1. Mo (110), bare, reaction MoO2Cl2 → MoO2Cl* + Cl* at a full inhibitor layer of CF3C2H4SH (bound by CF3C2H4SH → C3H4SF3* + ½ H2; 5.9 per nm²), less one molecule per cell,, at a gas pressure of 10 Pa, in a 1.54 nm² simulation cell: transition-state theory on rev-vdW-DF2//r2SCAN+rVV10 (remark: not checked against measurements; from a constrained structure, not a true saddle; the rate leaves out the wait in a deeper state, so may be far too fast; the reference layer relaxed to a lower form; the top may be a constrained point on the way into the layer; the top of the way in, as none of the reaction's own was located; with estimated vibrations) log10 of the net rate per site in s⁻¹ at 250 °C, for this reaction in the absence of competing ones -6.0, log10 of the net rate per site in s⁻¹ at 400 °C, for this reaction in the absence of competing ones -4.7, log10 of the net rate per site in s⁻¹ at 550 °C, for this reaction in the absence of competing ones -3.9
2. hydroxylated monoclinic ZrO2(-111) facet bearing 4.5 bridging OH groups per square nanometer, reaction MoCl5 → MoCl4* + Cl* at a full inhibitor layer of ethanol (bound by EtOH + OH* → C2H5O* + H2O; 4.5 per nm²), less one molecule per cell,, at a gas pressure of 10 Pa, in a 1.33 nm² simulation cell: transition-state theory on r2SCAN+rVV10 (remark: not checked against measurements; from a constrained structure, not a true saddle; in the adsorbed product the ligand only bridges to the surface; no saddle was found; other bonds change too; the product can fall back, so it assumes a further step that takes 1 s; with estimated vibrations) log10 of the net rate per site in s⁻¹ at 250 °C, for this reaction in the absence of competing ones 4.1, log10 of the net rate per site in s⁻¹ at 400 °C, for this reaction in the absence of competing ones 4.1, log10 of the net rate per site in s⁻¹ at 550 °C, for this reaction in the absence of competing ones 2.3
3. aminated m-HfO2(001) slab carrying bridge-bonded NH2 (3.8 nm⁻²) and bridge-bonded OH (3.8 nm⁻²), reaction [C6H5N]H* + HfCl4 → [C6H5N]HfCl3* + HCl at a full inhibitor layer of aniline (bound by aniline + NH2* → C6H6N* + NH3; 3.8 per nm²), less one molecule per cell,, at a gas pressure of 10 Pa, in a 1.06 nm² simulation cell: transition-state theory on HSE06-D3(BJ)//r2SCAN+rVV10 (remark: not checked against measurements; from a constrained structure, not a true saddle; the slab has a lower form; the true top may be higher; with estimated vibrations) log10 of the net rate per site in s⁻¹ at 150 °C, for this reaction in the absence of competing ones -4.6, log10 of the net rate per site in s⁻¹ at 250 °C, for this reaction in the absence of competing ones -1.3, log10 of the net rate per site in s⁻¹ at 350 °C, for this reaction in the absence of competing ones 1.1
4. bare c-TaN(100) (distorted), reaction Ta(NMe2)5 → Ta(NMe2)4* + NMe2* (Ta(NMe2)5 = pentakis(dimethylamido)tantalum) at a full inhibitor layer of acetic acid (bound by AcOH → C2H3O2* + ½ H2; 5.2 per nm²), less one molecule per cell,, at a gas pressure of 10 Pa, in a 1.54 nm² simulation cell: transition-state theory on r2SCAN+rVV10 (remark: not checked against measurements; a product has no bond to the surface, and might desorb; from a constrained structure, not a true saddle; its electronic state is in doubt; the ideal slab's distortion is peculiar to this cell; the product can fall back, so it assumes a further step that takes 1 s; with estimated vibrations) log10 of the net rate per site in s⁻¹ at 150 °C, for this reaction in the absence of competing ones -11.4, log10 of the net rate per site in s⁻¹ at 250 °C, for this reaction in the absence of competing ones -10.4, log10 of the net rate per site in s⁻¹ at 350 °C, for this reaction in the absence of competing ones -10.9
5. W (110), bare, reaction [C4H7O]* + Mo(cht)(CO)3 → [C4H7O]Mo(cht)(CO)2* + CO (Mo(cht)(CO)3 = tricarbonyl(cycloheptatriene)molybdenum) at a full inhibitor layer of butanal (bound by butanal → C4H7O* + ½ H2; 4.0 per nm²), at a gas pressure of 10 Pa, in a 1.48 nm² simulation cell: transition-state theory on r2SCAN+rVV10 (remark: not checked against measurements; a spectator ligand has slipped on or left its metal; an unconfirmed saddle; the separated products may be too high; the top may be a constrained point on the way into the layer; with estimated vibrations) log10 of the net rate per site in s⁻¹ at 150 °C, for this reaction in the absence of competing ones -21.5, log10 of the net rate per site in s⁻¹ at 250 °C, for this reaction in the absence of competing ones -18.3, log10 of the net rate per site in s⁻¹ at 350 °C, for this reaction in the absence of competing ones -16.1
6. Ru (0001), bare, reaction Ru(tmm)(CO)3 → Ru(tmm)(CO)2* + CO* (Ru(tmm)(CO)3 = tricarbonyl(trimethylenemethane)ruthenium) at a full inhibitor layer of p-toluidine (bound by toluidine → C7H8N* + ½ H2; 1.9 per nm²), less one molecule per cell,, at a gas pressure of 10 Pa, in a 1.57 nm² simulation cell: transition-state theory on optB88-vdW//r2SCAN+rVV10 (remark: not checked against measurements; an unconfirmed saddle; the product can fall back, so it assumes a further step that takes 1 s; with estimated vibrations) log10 of the net rate per site in s⁻¹ at 150 °C, for this reaction in the absence of competing ones 2.5, log10 of the net rate per site in s⁻¹ at 250 °C, for this reaction in the absence of competing ones 2.0, log10 of the net rate per site in s⁻¹ at 350 °C, for this reaction in the absence of competing ones 1.7
7. amorphous Al2O3 with 7.2×10¹⁴ OH/cm², reaction Ru(cymene)(chd) → Ru(cymene)* + chd (Ru(cymene)(chd) = (1,3-cyclohexadiene)(p-cymene)ruthenium), at a gas pressure of 10 Pa, in a 1.11 nm² simulation cell: transition-state theory on rev-vdW-DF2//r2SCAN+rVV10 (remark: this method missed its lab check on sticking probabilities; a lower path may exist; crowded by its periodic images; includes a surface proton's move; one patch of a glass that a learned potential made; other bonds change too; the adsorbed product is no minimum; the products lie above the transition state; the saddle may be that of another motion; the slab has a lower form) log10 of the net rate per site in s⁻¹ at 150 °C, for this reaction in the absence of competing ones -27.7, log10 of the net rate per site in s⁻¹ at 250 °C, for this reaction in the absence of competing ones -21.8, log10 of the net rate per site in s⁻¹ at 350 °C, for this reaction in the absence of competing ones -17.8, log10 of the net rate per site in s⁻¹ at 450 °C, for this reaction in the absence of competing ones -14.9
8. amorphous WO3 with 4.1 OH per nm² (a model of tungsten's native oxide), reaction C2H3O2* + H2 → AcOH + H* at a full inhibitor layer of acetic acid (bound by AcOH + OH* → C2H3O2* + H2O; 3.4 per nm²), 1.46 nm² cell, gas at 10 Pa: transition-state theory on ωB97M-V//r2SCAN+rVV10 (remark: r2SCAN+rVV10 missed its lab check on layers' densities and losses; from a constrained structure, not a true saddle; one patch of a glass that a learned potential made; other bonds change too; the loss may only thin the layer; the reference surface relaxed to a lower form; with estimated vibrations) log10 of the net rate per site in s⁻¹ at 150 °C, for this reaction in the absence of competing ones -9.2, log10 of the net rate per site in s⁻¹ at 250 °C, for this reaction in the absence of competing ones -6.7, log10 of the net rate per site in s⁻¹ at 350 °C, for this reaction in the absence of competing ones -5.0, log10 of the net rate per site in s⁻¹ at 450 °C, for this reaction in the absence of competing ones -3.7
9. amorphous SiO2 with 4.1 OH per nm², reaction O-H* + HfCl4 → O-HfCl3* + HCl at a full inhibitor layer of phenylphosphonic acid (bound by PhPO3H2 + OH* → PC6H6O3* + H2O; 3.4 per nm²), less one molecule per cell,, 1.45 nm² cell, gas at 10 Pa: transition-state theory on rev-vdW-DF2//r2SCAN+rVV10 (remark: not checked against measurements; one patch of a glass that a learned potential made; the slab has a lower form; with estimated vibrations) log10 of the net rate per site in s⁻¹ at 150 °C, for this reaction in the absence of competing ones -6.3, log10 of the net rate per site in s⁻¹ at 250 °C, for this reaction in the absence of competing ones -2.6, log10 of the net rate per site in s⁻¹ at 350 °C, for this reaction in the absence of competing ones -0.7
10. Si0.5Ge0.5(100), with OH on each dimer's Si and H on its Ge, on alternate sides of the row, reaction O-H* + MoCl5 → O-MoCl4* + HCl, 1.22 nm² cell, gas at 10 Pa: transition-state theory on r2SCAN+rVV10 (remark: this method missed its lab check on sticking probabilities; one random arrangement of the alloy) log10 of the net rate per site in s⁻¹ at 150 °C, for this reaction in the absence of competing ones 4.2, log10 of the net rate per site in s⁻¹ at 250 °C, for this reaction in the absence of competing ones 4.1, log10 of the net rate per site in s⁻¹ at 350 °C, for this reaction in the absence of competing ones 4.1, log10 of the net rate per site in s⁻¹ at 450 °C, for this reaction in the absence of competing ones 4.1
11. a-Si2N2O (NH2: 1.7 nm⁻², OH: 3.4 nm⁻², NH: 3.4 nm⁻²), reaction O-H* + RuCp2 → O-Ru(C5H5)* + CpH (RuCp2 = bis(cyclopentadienyl)ruthenium), at a gas pressure of 10 Pa, in a 1.18 nm² simulation cell: transition-state theory on HSE06-D3(BJ)//r2SCAN+rVV10 (remark: r2SCAN+rVV10 missed its lab check on sticking probabilities; its edge-sharing tetrahedra may be unusually reactive; one patch of a glass that a learned potential made; the product can fall back, so it assumes a further step that takes 1 s; the slab has a lower form) log10 of the net rate per site in s⁻¹ at 150 °C, for this reaction in the absence of competing ones -22.0, log10 of the net rate per site in s⁻¹ at 250 °C, for this reaction in the absence of competing ones -16.8, log10 of the net rate per site in s⁻¹ at 350 °C, for this reaction in the absence of competing ones -13.6, log10 of the net rate per site in s⁻¹ at 450 °C, for this reaction in the absence of competing ones -11.6
12. clean TiN(100) surface, reaction [C6H5O]* + MoCl5 → Cl* + [C6H5O]MoCl4 at a full inhibitor layer of phenol (bound by phenol → C6H5O* + ½ H2; 5.6 per nm²), less one molecule per cell,, at a gas pressure of 10 Pa, in a 1.78 nm² simulation cell: transition-state theory on r2SCAN+rVV10 (remark: not checked against measurements; each molecule is taken to wait as the bound ion; from a constrained structure, not a true saddle; its electronic state is in doubt; the adsorbed precursor is ionized, so this holds only at about one per cell; the top may be a constrained point on the way into the layer; with estimated vibrations) log10 of the net rate per site in s⁻¹ at 250 °C, for this reaction in the absence of competing ones -4.1, log10 of the net rate per site in s⁻¹ at 400 °C, for this reaction in the absence of competing ones -1.0, log10 of the net rate per site in s⁻¹ at 550 °C, for this reaction in the absence of competing ones -0.8
13. bare Cu(100), reaction C5H14NSi* → CH2* + C4H12NSi* at a full inhibitor layer of (dimethylamino)trimethylsilane (bound by SiMe3(NMe2) → SiC5H14N* + ½ H2; 2.0 per nm²), 1.01 nm² cell: transition-state theory on rev-vdW-DF2//r2SCAN+rVV10 (remark: r2SCAN+rVV10 missed its lab check on layers' densities and losses; an unconfirmed saddle; faster ways of decomposing weren't searched; the product can fall back, so it assumes a further step that takes 1 s; the products may lie far above their lowest places; with estimated vibrations) log10 of the net rate per site in s⁻¹ at 150 °C, for this reaction in the absence of competing ones -12.0, log10 of the net rate per site in s⁻¹ at 250 °C, for this reaction in the absence of competing ones -9.7, log10 of the net rate per site in s⁻¹ at 350 °C, for this reaction in the absence of competing ones -8.1, log10 of the net rate per site in s⁻¹ at 450 °C, for this reaction in the absence of competing ones -7.0
14. β-Si3N4(0001) with 6.0 OH and 6.0 NH per nm², reaction O-H* + Mo(PhEt)2 → O-Mo(PhEt)(PhEt·H)* (Mo(PhEt)2 = bis(ethylbenzene)molybdenum), 1.50 nm² cell, gas at 10 Pa: transition-state theory on r2SCAN+rVV10 (remark: this method missed its lab check on sticking probabilities; a lower path may exist; the product can fall back, so it assumes a further step that takes 1 s; the slab has a lower form) log10 of the net rate per site in s⁻¹ at 150 °C, for this reaction in the absence of competing ones -12.3, log10 of the net rate per site in s⁻¹ at 250 °C, for this reaction in the absence of competing ones -12.9, log10 of the net rate per site in s⁻¹ at 350 °C, for this reaction in the absence of competing ones -13.2, log10 of the net rate per site in s⁻¹ at 450 °C, for this reaction in the absence of competing ones -13.5
15. H-terminated Si(110) (one H per top-layer Si atom), reaction MoOCl4 → MoOCl3* + Cl* (opening one of the surface's Si-Si bonds), at a gas pressure of 10 Pa, in a 1.25 nm² simulation cell: transition-state theory on rev-vdW-DF2//r2SCAN+rVV10 (remark: this method missed its lab check on sticking probabilities; a higher saddle may lie on the way; a spin crossing wasn't calculated; a structure isn't fully relaxed; an approximate top, which may be no true saddle; an electron probably moves on adsorption; its electronic state is in doubt; the path runs on past a lower product; the product can fall back, so it assumes a further step that takes 1 s) log10 of the net rate per site in s⁻¹ at 150 °C, for this reaction in the absence of competing ones -18.6, log10 of the net rate per site in s⁻¹ at 250 °C, for this reaction in the absence of competing ones -17.5, log10 of the net rate per site in s⁻¹ at 350 °C, for this reaction in the absence of competing ones -16.7, log10 of the net rate per site in s⁻¹ at 450 °C, for this reaction in the absence of competing ones -16.1
16. Co (0001), bare, reaction CoCp2 → Co(C5H5)* + C5H5* (CoCp2 = bis(cyclopentadienyl)cobalt) at a full inhibitor layer of butanethiol (bound by BuSH → C4H9S* + ½ H2; 6.1 per nm²), at a gas pressure of 10 Pa, in a 1.47 nm² simulation cell: transition-state theory on rev-vdW-DF2//r2SCAN+rVV10 (remark: not checked against measurements; a surface atom is drawn up, over an unknown barrier; from a constrained structure, not a true saddle; its electronic state is in doubt; the final products' energy is unknown; with estimated vibrations) log10 of the net rate per site in s⁻¹ at 150 °C, for this reaction in the absence of competing ones -56.8, log10 of the net rate per site in s⁻¹ at 250 °C, for this reaction in the absence of competing ones -46.2, log10 of the net rate per site in s⁻¹ at 350 °C, for this reaction in the absence of competing ones -39.0
17. clean C54-TiSi2(001) surface, reaction Hf(NMe2)4 → C8H23HfN4* + H* (by C-H scission; Hf(NMe2)4 = tetrakis(dimethylamido)hafnium) at a full inhibitor layer of acetylacetone (enol) (bound by Hacac → C5H7O2* + H*; 2.6 per nm²), at a gas pressure of 10 Pa, in a 1.57 nm² simulation cell: transition-state theory on rev-vdW-DF2//r2SCAN+rVV10 (remark: not checked against measurements; assumes that the H is carried off; other bonds change too; the slab has a lower form; with estimated vibrations) log10 of the net rate per site in s⁻¹ at 150 °C, for this reaction in the absence of competing ones -20.5, log10 of the net rate per site in s⁻¹ at 250 °C, for this reaction in the absence of competing ones -18.0, log10 of the net rate per site in s⁻¹ at 350 °C, for this reaction in the absence of competing ones -16.3
18. hydroxylated hexagonal La2O3(0001) (10.0 OH/nm²), reaction Ru(tmm)(CO)3 → Ru(tmm)(CO)2* + CO (Ru(tmm)(CO)3 = tricarbonyl(trimethylenemethane)ruthenium), at a gas pressure of 10 Pa, in a 1.20 nm² simulation cell: transition-state theory on optB88-vdW//r2SCAN+rVV10 (remark: r2SCAN+rVV10 missed its lab check on sticking probabilities; a lower path may exist; includes a rearrangement of the surface; other bonds change too; the slab has a lower form; the surface has many forms, and lower ones may exist; with estimated vibrations) log10 of the net rate per site in s⁻¹ at 150 °C, for this reaction in the absence of competing ones -9.8, log10 of the net rate per site in s⁻¹ at 250 °C, for this reaction in the absence of competing ones -8.2, log10 of the net rate per site in s⁻¹ at 350 °C, for this reaction in the absence of competing ones -7.0, log10 of the net rate per site in s⁻¹ at 450 °C, for this reaction in the absence of competing ones -6.2
19. AlN(0001), with NH2 on three in four of the top Al atoms and NH3 on the rest, carrying the product of Mo(cht)(CO)3 → Mo(cht)(CO)2* + CO, reaction Mo(cht)(CO)2* + H2 → Mo(cht)(CO)2(H2) (which leaves the surface), 1.00 nm² cell, gas at 10 Pa: transition-state theory on r2SCAN+rVV10 (remark: not checked against measurements; a higher saddle may lie on the way; an unconfirmed saddle; the polar slab has an unscreened field) log10 of the net rate per site in s⁻¹ at 150 °C, for this reaction in the absence of competing ones -3.6, log10 of the net rate per site in s⁻¹ at 250 °C, for this reaction in the absence of competing ones -2.1, log10 of the net rate per site in s⁻¹ at 350 °C, for this reaction in the absence of competing ones -1.1, log10 of the net rate per site in s⁻¹ at 450 °C, for this reaction in the absence of competing ones -0.3
20. hydroxylated wz-ZnO(0001) slab with a bridging OH surface density of 5.6 nm⁻², reaction O-[C3H9Si]* + HfCl4 → O-HfCl3* + [C3H9Si]Cl at a full inhibitor layer of (dimethylamino)trimethylsilane (bound by SiMe3(NMe2) + H* → SiC3H9* + C2H7N; 2.8 per nm²), less one molecule per cell,, at a gas pressure of 10 Pa, in a 1.44 nm² simulation cell: transition-state theory on HSE06-D3(BJ)//r2SCAN+rVV10 (remark: not checked against measurements; an unconfirmed saddle; other bonds change too; the polar slab has an unscreened field; with estimated vibrations) log10 of the net rate per site in s⁻¹ at 150 °C, for this reaction in the absence of competing ones -17.2, log10 of the net rate per site in s⁻¹ at 250 °C, for this reaction in the absence of competing ones -11.4, log10 of the net rate per site in s⁻¹ at 350 °C, for this reaction in the absence of competing ones -7.5
21. H-capped germanium (100)-(2×1) surface, one H on each atom of the dimers, reaction Mo(CO)6 → Mo(CO)5* + CO, at a gas pressure of 10 Pa, in a 1.28 nm² simulation cell: transition-state theory on HSE06-D3(BJ)//r2SCAN+rVV10 (remark: r2SCAN+rVV10 missed its lab check on sticking probabilities) log10 of the net rate per site in s⁻¹ at 150 °C, for this reaction in the absence of competing ones -8.5, log10 of the net rate per site in s⁻¹ at 250 °C, for this reaction in the absence of competing ones -6.7, log10 of the net rate per site in s⁻¹ at 350 °C, for this reaction in the absence of competing ones -5.5, log10 of the net rate per site in s⁻¹ at 450 °C, for this reaction in the absence of competing ones -4.6
22. Co native oxide surface model: wurtzite CoO(0001), 5.7 OH/nm², all bridging, reaction Mo(C6H6)2 → Mo(C6H6)* + C6H6, at a gas pressure of 10 Pa, in a 1.40 nm² simulation cell: transition-state theory on HSE06-D3(BJ)//r2SCAN+rVV10 (remark: r2SCAN+rVV10 missed its lab check on sticking probabilities; a lower path may exist; a structure isn't fully relaxed) log10 of the net rate per site in s⁻¹ at 150 °C, for this reaction in the absence of competing ones -4.0, log10 of the net rate per site in s⁻¹ at 250 °C, for this reaction in the absence of competing ones -3.2, log10 of the net rate per site in s⁻¹ at 350 °C, for this reaction in the absence of competing ones -2.7, log10 of the net rate per site in s⁻¹ at 450 °C, for this reaction in the absence of competing ones -2.2
23. bare β-Mo2N(001), reaction HfCl4 → HfCl3* + Cl*, at a gas pressure of 10 Pa, in a 1.44 nm² simulation cell: transition-state theory on rev-vdW-DF2//r2SCAN+rVV10 (remark: this method missed its lab check on sticking probabilities; its electronic state is in doubt; r2SCAN+rVV10's magnetism here may be an artefact; the product can fall back, so it assumes a further step that takes 1 s; the product is barely a minimum; the slab has a lower form) log10 of the net rate per site in s⁻¹ at 150 °C, for this reaction in the absence of competing ones -9.3, log10 of the net rate per site in s⁻¹ at 250 °C, for this reaction in the absence of competing ones -7.3, log10 of the net rate per site in s⁻¹ at 350 °C, for this reaction in the absence of competing ones -6.0, log10 of the net rate per site in s⁻¹ at 450 °C, for this reaction in the absence of competing ones -5.0
24. Pt (111), bare, reaction Ru(tmm)(CO)3 → C7H5O3Ru* + H* (by C-H scission; Ru(tmm)(CO)3 = tricarbonyl(trimethylenemethane)ruthenium) at a full inhibitor layer of butylphosphonic acid (bound by BuPO3H2 → PC4H10O3* + ½ H2; 4.8 per nm²), at a gas pressure of 10 Pa, in a 1.67 nm² simulation cell: transition-state theory on rev-vdW-DF2//r2SCAN+rVV10 (remark: not checked against measurements; from a constrained structure, not a true saddle; the final products' energy is unknown; with estimated vibrations) log10 of the net rate per site in s⁻¹ at 150 °C, for this reaction in the absence of competing ones -68.1, log10 of the net rate per site in s⁻¹ at 250 °C, for this reaction in the absence of competing ones -55.4, log10 of the net rate per site in s⁻¹ at 350 °C, for this reaction in the absence of competing ones -46.8
25. Ir (111), bare, reaction Hf(NMe2)4 → C8H23HfN4* + H* (by C-H scission; Hf(NMe2)4 = tetrakis(dimethylamido)hafnium) at a full inhibitor layer of aniline (bound by aniline → aniline*; 1.3 per nm²), at a gas pressure of 10 Pa, in a 1.59 nm² simulation cell: transition-state theory on rev-vdW-DF2//r2SCAN+rVV10 (remark: not checked against measurements; an unconfirmed saddle; assumes that the H is carried off; with estimated vibrations) log10 of the net rate per site in s⁻¹ at 150 °C, for this reaction in the absence of competing ones -2.8, log10 of the net rate per site in s⁻¹ at 250 °C, for this reaction in the absence of competing ones -3.7, log10 of the net rate per site in s⁻¹ at 350 °C, for this reaction in the absence of competing ones -4.3
26. bare NiAl(110), reaction [C4H9S]* + Ru(EtCp)2 → EtCp* + [C4H9S]Ru(EtCp) (Ru(EtCp)2 = bis(ethylcyclopentadienyl)ruthenium) at a full inhibitor layer of butanethiol (bound by BuSH → C4H9S* + ½ H2; 6.5 per nm²), 0.92 nm² cell, gas at 10 Pa: transition-state theory on rev-vdW-DF2//r2SCAN+rVV10 (remark: not checked against measurements; a surface atom is drawn up, over an unknown barrier; an inhibitor lifts off the surface, over an unknown barrier; crowded by its periodic images; from a constrained structure, not a true saddle; the final products' energy is unknown; with estimated vibrations) log10 of the net rate per site in s⁻¹ at 150 °C, for this reaction in the absence of competing ones -48.1, log10 of the net rate per site in s⁻¹ at 250 °C, for this reaction in the absence of competing ones -39.0, log10 of the net rate per site in s⁻¹ at 350 °C, for this reaction in the absence of competing ones -32.8
27. amorphous MoO3 surface bearing 4.1 OH groups per square nanometer, a model of the native oxide on Mo metal, reaction Ru(tmm)(CO)3 → Ru(tmm)(CO)2* + CO (Ru(tmm)(CO)3 = tricarbonyl(trimethylenemethane)ruthenium) at a full inhibitor layer of butylphosphonic acid (bound by BuPO3H2 + OH* → PC4H10O3* + H2O; 3.4 per nm²), at a gas pressure of 10 Pa, in a 1.46 nm² simulation cell: transition-state theory on rev-vdW-DF2//r2SCAN+rVV10 (remark: not checked against measurements; a structure isn't fully relaxed; from a constrained structure, not a true saddle; one patch of a glass that a learned potential made; with estimated vibrations) log10 of the net rate per site in s⁻¹ at 150 °C, for this reaction in the absence of competing ones -23.0, log10 of the net rate per site in s⁻¹ at 250 °C, for this reaction in the absence of competing ones -18.5, log10 of the net rate per site in s⁻¹ at 350 °C, for this reaction in the absence of competing ones -15.5